- AlNi$_2$PtCo$_4$ (R$\bar{3}$m): PET-OMat-S (machine-learned potential) frequency of the lowest Γ-point optical mode (negative values denote imaginary frequencies) 83.69 cm-1
- CdHg3Se4 (P-43m): Stillinger-Weber (force field) frequency of the lowest Γ-point optical mode (negative values denote imaginary frequencies) 66.13 cm-1
- AlWN$_2$ (P3m1): MACE-MPA-0 (machine-learned potential) frequency of the lowest Γ-point optical mode (negative values denote imaginary frequencies) 147.0 cm-1
- half-Heusler zirconium nickel tin, biaxial ε$_∥$ = -1%, (001) plane: DFT (LDA) frequency of the lowest Γ-point optical mode (negative values denote imaginary frequencies) 200.7 cm-1